Computed values

[HSE06 ΔSCF on r2SCAN+rVV10 geometries] amino-functionalized (001) facet of monoclinic-phase HfO2, carrying 3.8 NH2 bridges and 3.8 OH bridges per nm², surface Hf atom (bonded to 5 O and N, and to O of the adsorbate; 1.2 Å below the adsorbate-free surface's top heavy atom) beside intact adsorbed CO2, surface coverage 0.95 nm⁻² (remark: its lab check passed, but had no case like this; the surface is metastable, as it has a lower form; at best metastable, as a reacted form is lower; less sure for a transition metal in a compound): EB(Hf 4f7/2) − EB(substrate Hf 4f7/2) = 0.08 eV
[B3LYP-D4/C-PCM with no outer waters] [Cd(C3H4N2)2(H2O)4]2+ cation in aqueous media, octahedral, singlet, ligand bound by 2 ring N, protonated at ring N ×2; ligand, in any protonation state: pyrazole: Cd–N(ring) bond length = 2.274 angstrom, shortest Cd–O(aqua) bond length = 2.365 angstrom, maximum Cd–O(water) bond length = 2.427 angstrom
[harmonic transition-state theory on rev-vdW-DF2] dissociation of adsorbed Al(CH3)Cl2 into adsorbed Al(CH3)Cl and Cl on Rh(100) (remark: this method missed its lab check on barriers): log10 of the forward rate constant in s⁻¹ at 200 °C = 11.8, log10 of the forward rate constant in s⁻¹ at 300 °C = 11.9, log10 of the forward rate constant in s⁻¹ at 400 °C = 12.0, log10 of the reverse rate constant in s⁻¹ at 300 °C, per site at unit coverages = 8.2, log10 of the probability of reaction per surface impingement from the gas at 300 °C = 0.0
[optB88-vdW//rev-vdW-DF2] Ru(CH2CHCHCH2)(PhEt) adsorbed on Ru(0001) precovered with 7.5 H per nm², 1.59 nm² cell, PhEt: ethylbenzene (remark: the same calculation in rev-vdW-DF2 missed its lab check on clean surfaces; a bond is so stretched that an adsorbate may be little more than its pieces): adsorption energy relative to that on the clean surface (positive = destabilized) = 0.28 eV
[ωB97X-D3(BJ)] the gas-phase ligand exchange Hf(N(CH3)2)4 + AlCl3 → Hf(N(CH3)2)3Cl + Al(N(CH3)2)Cl2: length of the newly formed Hf–Cl bond in the first product = 2.41 angstrom, MBO of the newly formed Hf–Cl bond in product 1 = 1.01, Hirshfeld charge of Hf in the first product = 0.65 e, new Al–N bond length in the second product = 1.75 angstrom, MBO of the newly formed Al–N bond in product 2 = 1.25, Hirshfeld atomic charge of Al in the second reaction product = 0.55 e
[transition-state theory on r2SCAN+rVV10] α-quartz SiO2(10-10) terminated by vicinal silanols at 7.6 per nm², reaction O-H* + WF6 → O-WF5* + HF (first ligand exchange), surface cell area 1.31 nm² (remark: this method missed its lab check on barriers): base-10 logarithm of the per-site rate (s⁻¹, per free site) of barrier crossing from the gas at 1 Torr and 100 °C = -1.6, base-10 logarithm of the per-site rate (s⁻¹, per free site) of barrier crossing from the gas at 1 Torr and 200 °C = -1.2, base-10 logarithm of the per-site rate (s⁻¹, per free site) of barrier crossing from the gas at 1 Torr and 300 °C = -0.9, base-10 logarithm of the per-site rate (s⁻¹, per free site) of barrier crossing from the gas at 1 Torr and 400 °C = -0.7, log10 k (s⁻¹) for barrier crossing from the adsorbed state, 100 °C = 4.8, log10 k (s⁻¹) for barrier crossing from the adsorbed state, 200 °C = 6.1
[r²SCAN] diamond (carbon), Fe_C center, lowest-energy structure taken separately for each charge: principal value of the isotropic elastic dipole tensor, P, for q = 0 (positive = expansive) = 22.4 eV
[TASK] near-interfacial O_i defect in an a-Al2O3/a-SiO2 stack, amorphous Al2O3 layer, 5.5 Å away from interface 2, bonded to 1 oxygen when the charge is +2 and to 2 aluminum when it is -2 (remark: one site in one model; includes a wider rearrangement of the stack; the defect moves or rebonds away from this site; not converged with the cell's size; its depth differs with its charge; the same calculation in HSE06 missed its lab check): U_eff = E(q+1) + E(q−1) − 2E(q) at q = 0 = 1.10 eV, U_eff = E(q+1) + E(q−1) − 2E(q) at q = -1 = -0.74 eV
[r²SCAN] AlSb (space group F-43m), (110) surface, 19.7 Å slab, relaxed in the 1×1 cell, cut between atomic planes 2.18 Å apart, with Al and Sb outermost on both sides, for the Al atom 2.34 Å below the outermost atom: outward displacement from the ideal bulk position = 0.09 angstrom, displacement parallel to the surface from the ideal bulk site = 0.04 angstrom, net Bader charge = 1.70 e, minimum Al-Sb distance = 2.683 angstrom
[HSE06] cubic yttrium oxide (space group Ia-3, No. 206), Ca_Y–Zr_Y pair, charge +1, spin 1/2, on the Y site with 6 O at a mean 2.28 Å and the Y site with 6 O at a mean 2.28 Å, about C1 symmetry, nucleus: Zr with 6 O at 2.07 to 2.22 Å, part of the defect, 5.59 Å from the atom with the most spin (remark: the isotropic part lacks core polarization): b(⁹¹Zr) (axial hf coupling, A∥ = a + 2b) = -0.03 MHz
[TASK] an N vacancy near the interface of pseudomorphic Al0.5Ga0.5N on GaN(0001), 6.0 Å into the Al0.5Ga0.5N from interface 1, the Ga face, (0001), of GaN against Al0.5Ga0.5N, at a site bonded to 2 Al + 2 Ga (remark: one site in one model; the same calculation in HSE06 missed its lab check): U_eff = E(q+1) + E(q−1) − 2E(q) at q = +2 = -0.29 eV, U_eff = E(q+1) + E(q−1) − 2E(q) at q = +1 = 2.90 eV, U_eff = E(q+1) + E(q−1) − 2E(q) at q = 0 = 0.35 eV
[PBEsol ΔSCF on r2SCAN+rVV10 geometries] β-Si3N4(0001) with 6.0 NH2 and 6.0 NH per nm², C atom (in C6H18N3Zr; bonded to 3 H and N; one of 6 alike) of the adsorbed product of the step N-H* + Zr(NMe2)4 → N-Zr(NMe2)3* + HNMe2, coverage 0.67 per nm² (remark: not checked against measurements; the product may have lower forms): C 1s chemical shift relative to C bonded to 3 H and N in gaseous tetrakis(dimethylamido)zirconium, averaged over 8 such atoms = -1.70 eV
[r2SCAN on HSE06 geometries] beta-gallium oxide (space group C2/m, No. 12), Te_O center, charge +1, spin 1/2, on the O site with 3 Ga at a mean 1.91 Å, about Cs symmetry, nucleus: Ga with 4 O at 1.82 to 1.89 Å, 3.12 Å from the atom with the most spin, mean of 2 alike (remark: this charge is never the stable one): ⁶⁹Ga quadrupolar coupling constant CQ = 18.1 MHz, Voronoi atomic spin population ρ = 0.008 electrons
[r2SCAN+rVV10] polar orthorhombic (Pca21) ZrO2 with Mg on 3.12% of the cation sites and Ta on 6.25% of the cation sites, stress-free, one quasi-random Zr29Ta2MgO64 cell, uniform polarization reversal with oxygen crossing the cation planes, through Pbcm (remark: this method missed its lab check; real films switch at far lower fields): homogeneous-switching coercive field from the path's steepest slope, forward = 13.5 MV/cm, intrinsic coercive field from the maximum slope of the switching path, backward = 13.6 MV/cm
[r2SCAN+rVV10] H-covered Si(110) with one adatom bound to each topmost Si, etch step (*Si)Si(OH)3 + H2O(g) → *SiH + Si(OH)4(g) (H2O breaking the last Si-Si back bond; once the site has reacted with 2 H2O), 1.25 nm² supercell (remark: its k-points omit Γ, so the gap may be too wide; may include the relief of strain in an etched pit): position of the slab's highest occupied electronic level after the step and loss of any gaseous product (vacuum level set to zero) = -5.35 eV, E_LUMO − E_vac of the slab (after the step, any gaseous product desorbed) = -3.23 eV
[CCSD(T)//ωB97X-D3(BJ)] gas-phase dissociative ionization e⁻ + SeMePh → SePh⁺ + CH3 + 2 e⁻ (remark: not checked against measurements): reaction threshold energy from thermochemistry at 0 K = 10.83 eV
[transition-state theory on PBEsol with r2SCAN+rVV10's prefactor] isolated Cr adatom at a close-packed step edge of Al(100) (remark: the same calculation in r2SCAN+rVV10 missed its lab check on barriers): jump rate per path over the step edge to the lower terrace at 25 °C = 9.1e-06 s⁻¹, jump rate per path over the step edge to the lower terrace at 100 °C = 0.034 s⁻¹, jump rate per path over the step edge to the lower terrace at 250 °C = 400 s⁻¹, jump rate per path over the step edge to the lower terrace at 400 °C = 72000 s⁻¹
[r2SCAN molecular dynamics] AlN (space group P63mc), recoiling Al atom, wurtzite structure, bonded to 4 N, 192-atom cell at 0 K, kicked about 3° off [0001], 3° from pointing at a bonded neighbour, on a line that passes 0.1 Å from the N atom 1.9 Å ahead, one trajectory after a recoil of 106 eV: distance between the recoiling atom and its original site 35.84 fs into the recoil = 2.24 angstrom, distance between the recoiling atom and its original site 53.49 fs into the recoil = 2.40 angstrom, distance between the recoiling atom and its original site 81.05 fs into the recoil = 2.62 angstrom, distance between the recoiling atom and its original site 120.6 fs into the recoil = 3.40 angstrom, distance between the recoiling atom and its original site 181.21 fs into the recoil = 4.09 angstrom, distance between the recoiling atom and its original site 270.32 fs into the recoil = 3.41 angstrom
[optB88-vdW//rev-vdW-DF2] AlH3(N(CH3)3) adsorbed on Al/Co-terminated CoAl(110) precovered with 14.3 Al per nm², 0.91 nm² surface supercell (remark: the same calculation in rev-vdW-DF2 missed its lab check on clean surfaces; it may split as it lands): adsorption energy relative to that on the clean surface (positive = destabilized) = 1.56 eV
[HSE06] wurtzite gallium nitride, Fe_Ga–V_N pair, net magnetization 5 μB (q = +3), 4 μB (q = +2), metastable geometry for q = +3 (remark: one charge would lose its carrier to a band; such values missed their lab check): lattice relaxation energy in charge state +3, starting from the relaxed structure of charge state +2 = 0.43 eV, Huang–Rhys factor S for relaxation in charge state +3 from the geometry of charge state +2 = 12, accepting-mode phonon energy ħΩ for charge state +3, along the +3/+2 configuration coordinate = 27 meV, lattice relaxation energy in charge state +2, starting from the relaxed structure of charge state +3 = 0.43 eV, Huang–Rhys factor S for relaxation in charge state +2 from the geometry of charge state +3 = 12, accepting-mode phonon energy ħΩ for charge state +2, along the +3/+2 configuration coordinate = 27 meV
[RPBE on r2SCAN+rVV10 geometries] shorted capacitor of tetragonal (P42/nmc) ZrO2 (100) between O-ended IrO2(100) electrodes, 8 cation planes thick, clamped to the polar phase's lattice, pseudocubic indices, fourfold axis in the plane along the polar phase's long axis, rutile IrO2 strained to fit the film, single domain (remark: the same calculation in HSE06 missed its lab check): (φn,top + φn,bottom)/2 = 2.10 eV, hole injection barrier averaged over the top and bottom electrodes = 1.94 eV
[RPBE at r2SCAN's lattice] zircon-type hafnium silicate, Si_Hf–Y_Hf pair, charge -2, C1 symmetry, atom: the defect's Si, with 3 O as neighbours: highest single-atom vibrational wavenumber with all other atoms frozen = 431 cm^-1
[RPBE//rev-vdW-DF2] the reaction Al(N(CH3)2)3* → Al(N(CH3)2)2* + N(CH3)2* on Al-terminated RuAl(100) precovered with 1.9 (EtCp) per nm², 1.61 nm² cell (remark: the layer rearranges into a higher form than its reference, and a lower one may exist; the layer has a lower arrangement that the search missed; the search may have missed a lower arrangement of the layer; the reactant is unbound in this method, so this means little): transition-state energy relative to the adsorbed reactant = 0.67 eV
[r2SCAN+rVV10] bare Co(0001), reaction Cl* + H* → HCl (ligand's removal by adsorbed hydrogen; following HCl → Cl* + H*), 0.84 nm² cell (remark: not checked against measurements): activation energy Ea = 2.03 eV, reverse activation energy from the adsorbed products = 0.01 eV, overall energy barrier including desorption (largest rise from any state to a later one) = 2.30 eV
[RPBE//r2SCAN+rVV10] initially bare W(110), after adsorbing 14.2 Br per nm², 0.85 nm² cell (remark: a rebuilt layer, which a real surface needn't reach; r2SCAN+rVV10 missed its lab check on level shifts): electron work function = 4.99 eV, work-function difference, modified minus unmodified surface = 0.35 eV
[DD-PBE0 on HSE06 geometries] monoclinic zirconia, Be_Zr center, charge -1, spin 1/2, about C1 symmetry, nucleus: Zr with 7 O at 2.04 to 2.27 Å, 2.27 Å from the atom with the most spin (remark: this charge is never the stable one; the isotropic part lacks core polarization): b(⁹¹Zr) (axial hf coupling, A∥ = a + 2b) = 0.48 MHz
[LAK ΔSCF on r2SCAN geometries] amorphous indium zinc oxide with an atomic In:Zn ratio of 1:1, In atom (neighbours O at 2.09, 2.11, 2.22, 2.25, 2.27 and 2.47 Å; nearest metal Zn at 3.12 Å; 3.2 Å from the defect) at interstitial H (charge +1; as a hydroxyl; nearest metals In at 2.6 Å, Zn at 2.6 Å, In at 2.6 Å, In at 2.7 Å and In at 3.2 Å) (remark: not checked against measurements; a learned potential made the glass; without the cell's charged background, about 0.2 eV higher per unit of positive charge): In 3d core-level binding energy shift relative to the In average in the defect-free film = 0.21 eV
[LAK on r2SCAN geometries] amorphous gallium zinc oxide with an atomic Ga:Zn ratio of 1:2, O atom (bonded to 1 Ga and 2 Zn; 3.72 Å from the defect) at interstitial H (charge -1; as H on metal; nearest metals Ga at 1.6 Å, Zn at 2.9 Å, Zn at 3.1 Å, Ga at 3.2 Å and Zn at 3.4 Å) (remark: such values missed their lab check; a learned potential made the glass; usually not the lowest form at this charge; the sign means little, as η is near 1): ¹⁷O QCC (C_Q) = 4.80 MHz
[DD-RSH-CAM] α-bismuth telluride, H_Te center, 6c site, 3 Bi and 2 Te neighbors at an average distance of 3.36 Å (remark: a charge may not be stable; this method missed its lab check): q_max (stable charge states) = 1 e, minimum stable charge state = -3 e
[r²SCAN] a-InGaZnO (In:Ga:Zn = 1:3:2), O atom (bonded to 2 Ga and 1 Zn; 3.95 Å from the defect) at interstitial H (charge +1; as a hydroxyl; nearest metals Zn at 2.3 Å, Ga at 2.3 Å, Zn at 2.8 Å, Ga at 2.9 Å and Ga at 3.0 Å) (remark: such values missed their lab check; a learned potential made the glass; includes a lasting rearrangement of the glass): ¹⁷O QCC (C_Q) = -3.52 MHz, electric field gradient asymmetry parameter = 0.74
[RPBE at r2SCAN's lattice] 4H-SiC (space group P63mc), Ga on Si's site next to S on C's site, 4H polytype, charge +1, Cs symmetry, atom: the defect's S, with 3 Si and 1 Ga as neighbours: highest single-atom vibrational wavenumber with all other atoms frozen = 420 cm^-1
[r2SCAN+rVV10] antipolar orthorhombic (Pbca) Hf0.5Zr0.5O2 with Sc on 3.12% of the cation sites and F on 1.56% of the anion sites, stress-free, one quasi-random Zr16Hf15ScO63F cell (remark: not checked against measurements): energy difference from the polar Pca2_1 phase, E − E(Pca2_1) = -15.5 meV per formula unit